Formula, Space group, Method, Modulus of elasticity in shear [GPa], Modulus of elasticity [GPa], Poisson's coefficient ν, Crystal density [g/cm^3], Bulk modulus −V(∂P/∂V) [GPa], AU
Mo₆NbTi, Amm2, DFT-r2SCAN, 94.3, 250, 0.33, 9.38, 239, 0.48
lithium lanthanum tetraphosphate, C2/c, DFT-r2SCAN, 32.3, 81.2, 0.26, 3.26, 53.6, 0.66
NiHf2S4, Cm, DFT-r2SCAN, 46.4, 117, 0.26, 6.80, 78.6, 0.79
SrMg2GaSi, I4mm, DFT-r2SCAN, 42.0, 98.9, 0.18, 3.35, 50.9, 0.14
W₂Ta₈Ti, C2/m, DFT-r2SCAN, 73.3, 197, 0.34, 16.1, 206, 0.07
GaZn₂CaSi, I4̄m2, DFT-r2SCAN, 35.4, 90.7, 0.28, 4.90, 68.6, 0.19
Ga₂ZnCa, Cmcm, DFT-r2SCAN, 29.7, 76.2, 0.28, 5.28, 58.4, 2.0
Sr₆S₅, C2/m, r²SCAN+rVV10, 30.4, 74.4, 0.22, 3.49, 45.0, 0.26